Computed values

Si(100)-(2×1):H with one H on each dimer atom, etch step F2(g) → F (on a further Si) + F (on its neighbour Si), with the surface's Si-Si and Si-Si parted, and Si-Si formed (the first reaction of F2 near the Si-Si back bond of (*Si)2(*SiH)SiH), 1.18 nm² surface cell | r2SCAN+rVV10 | zero-point energy correction to the reaction energy, from separated reactants to product 0.04 eV
bare GaN(10-10), reaction Si2Cl6 → SiCl3* + SiCl3* (dissociative adsorption; SiCl3 = trichlorosilyl), 0.99 nm² supercell | r2SCAN+rVV10 | zero-point correction to the reaction energy from the separated reactants to the product 0.03 eV
Si0.5Ge0.5(100)-(2×1), with one F on each dimer atom, etch step F(g) → F (on the site's own Ge), with the surface's Ge-F parted, and Si-F formed (the first reaction of F• near the Ge-Si back bond of (*Si)GeF3; once the site has reacted with 2 F2), at a site where one Ge atom starts bonded to F at 1.70, F at 1.74, F at 1.75, Si at 2.38 Å, 1.22 nm² cell | r2SCAN+rVV10 (remark: its electronic state is in doubt; one random arrangement of the alloy) | zero-point energy correction to the reaction energy, from separated reactants to product 0.06 eV
silicon-rich amorphous SiN:H containing 13 at.% hydrogen (modeled as Si52N56H16), reaction Si-H + HBr → Si-Br + H2 of one molecule with one Si-H bond, typical bond, 1.48 Å, Si bonded to 1 H, 2 N, 1 Si, leaving H bonded to 1 Si | r2SCAN+rVV10 (remark: the glass is a bond-switching model) | ΔZPE of reaction (free gas + empty glass → reacted glass + gas-phase by-product) -0.09 eV
Ge(001)-(2×1), bare except at the reaction site, reaction H* + Br* → HBr(g) (recombinative desorption) at the two atoms of one dimer (Ge-H and Sn-Br), 2.56 nm² surface cell | r2SCAN+rVV10 (remark: other bonds change too) | ΔZPE of reaction (to separated products) -0.06 eV
non-crystalline SiOCN with 11 atom % H (represented by Si40O40N18C10H14), reaction Si-O + HCl → Si-Cl + H-O of one molecule with one Si-O bond, single site chosen for a low-energy transition state: bond length 1.62 Å, Si under attack with 3 O and 1 N neighbors, departing O with 2 Si neighbors and a bond angle of 111° | r2SCAN+rVV10 (remark: the glass is a bond-switching model; the attacked bond doesn't fully break) | zero-point energy correction to the reaction energy (relative to the free gas and the empty glass) 0.16 eV
amorphous Si2N2O surface with 1.7 NH2/nm², 3.4 OH/nm² and 3.4 NH/nm², etch step (*N)(*O)2Si(NH2) + HCl(g) → (*O)2SiCl(NH2) + *NH (HCl breaking the Si-N back bond), 1.18 nm² slab cell, reaction at the Si with starting bonds of 1.63 and 1.64 Å to O and 1.71 and 1.72 Å to N, of which the 1.72 Å one is cleaved | r2SCAN+rVV10 (remark: its edge-sharing tetrahedra may be unusually reactive; one patch of a glass that a learned potential made; one site of one small amorphous model; the surface is metastable, as it has a lower form) | ZPE correction to the reaction energy (separated reactants → product) 0.18 eV
clean platinum (111) surface, reaction SiH2Cl2 → SiH2Cl* + Cl* (dissociative adsorption), 1.07 nm² surface cell | r2SCAN+rVV10 (remark: its electronic state is in doubt) | zero-point energy correction to the reaction energy from the separated reactants to the product -0.01 eV
bare TaC(100) surface, etch step CCl4(g) → CCl3 (on 2 Ta) + Cl (on 1 Ta), where the CCl3 is held only through its Cl, with no bond from its C to the surface (CCl4 breaking its C-Cl bond), 1.29 nm² surface cell | r2SCAN+rVV10 (remark: a far lower form of the product probably exists) | zero-point energy correction to the reaction energy, from separated reactants to product -0.04 eV
Cl-terminated m-HfO2(-111) (9.2 Cl nm⁻²), ligand transfer Cl* + Htfac → tfac* + HCl (tfac = trifluoroacetylacetonate), which hands tfac to a top Hf atom (originally bonded to 4 O and 3 Cl), 1.31 nm² surface cell | r2SCAN+rVV10 (remark: a far lower form of the product probably exists; includes the strain of a crowded layer) | ZPVE correction to ΔE_rxn (separated products relative to separated reactants) -0.12 eV
amorphous AlN, reaction Al-N + CH3OH → Al-OCH3 + H-N of one molecule with one Al-N bond, at one 1.86 Å bond picked for a low transition state, with the attacked Al bonded to 4 N, and the leaving N to 4 Al at angles of 86°, 107° and 162° to the bond | r2SCAN+rVV10 (remark: a learned potential made the glass; other bonds change too; the molecule falls apart with no barrier; the attacked bond doesn't fully break) | zero-point energy correction to the reaction energy (relative to the free gas and the empty glass) 0.12 eV
CuCl(110) facet, ligand transfer Cl* + Al(CH3)3 → CH3* + AlCl(CH3)2, which hands CH3 to a top Cu atom (originally bonded to 3 Cl), 1.60 nm² surface cell | r2SCAN+rVV10 (remark: the product has a lower form; the whole slab distorted, so it may not be the real surface) | ZPVE correction to ΔE_rxn (separated products relative to separated reactants) 0.03 eV